First-principles data

Na$_2$TlPO$_4$ (space group I-42m) by SevenNet-l3i5+D3(BJ) (machine-learned potential) -> lowest Γ-point phonon frequency excluding acoustic modes (imaginary reported as negative) 56.07 cm-1
YSc$_4$GaN$_6$ (space group P-3m1) by r2SCAN-L -> hole effective mass m$_h$* harmonically averaged over directions 0.595 m_e
B3 BeS by PET-MAD-S 1.6 (machine-learned potential) -> V/N 14 Å3/atom
BaCaPCl (space group R3m) by DFT-PBEsol -> lowest Γ-point phonon frequency excluding acoustic modes (imaginary reported as negative) 88.06 cm-1, average high-frequency dielectric constant 5.900, isotropic average of the lattice thermal conductivity tensor at 300 K 1.237 W/m-K, κ$_L$ (⊥ c, 300 K) 1.500 W/m-K, κ$_L$ along the c axis at 300 K 0.711 W/m-K, mean κ$_{lat}$ of the monoisotopic crystal at T = 300 K 1.241 W/m-K